According to r²SCAN with HSE06 band edges, the K/Si (100) interface has an electron barrier of 0.608 eV and a hole barrier of 0.511 eV. Experiment gives K on Si a Schottky barrier for electrons of 0.73 eV ((111) face, 80 K, n-type Si, polycrystalline metal, UHV cleaved, C-V).